* zirconium tin selenide (ZrSnSe₄), freestanding sheet: PBEsol electronic density of states near the Fermi level (within about 0.4 eV) 0.209 states/eV per atom
* hexagonal niobium molybdenum nitride (NbMoN₂) (P6̄m2), (112̄0)-oriented surface, 7.3 Å slab: PW91 (remark: doubtful: it includes the strain energy of another functional's geometry) surface energy γ 1.79 J/m^2
* orthorhombic ordered Hf₀.₅Ti₀.₅Si₂ (Amm2), (010)-oriented surface, 7.2 Å slab: PBE electronic density of states near the Fermi level (within about 0.2 eV) 0.718 states/eV per atom
* AlGaO3 (R3c), (11-20) surface, 9.8 Å film: LAK (remark: doubtful: it includes the strain energy of another functional's geometry) surface energy γ 1.93 J/m^2
* beta-N₄Si₃, (0001)-oriented surface, 5.9 Å slab: SevenNet-0+D3(BJ) (machine-learned potential) surface energy γ 3.02 J/m^2 [measured: N4Si3 (phase not stated): mean surface energy 1.8 J/m² (clean powder)]
* orthorhombic thallium lead iodide (TlPbI₃) (Cmcm), Se_I (site 1 of 2), x_Se = 8.33%: PBE (remark: doubtful) net magnetic moment of the simulation cell (spin only) 0.001 μB, maximum spin magnetic moment on a single atom 0.000 μB
* monoclinic Au₃CuSn₄ intermetallic (C2/m), (100)-oriented surface, 5.5 Å slab: PBE electronic density of states near the Fermi level (within about 0.2 eV) 0.469 states/eV per atom
* Y2Ni2Al (Immm), (100) surface, 6.2 Å film: AM05 surface energy γ 1.67 J/m^2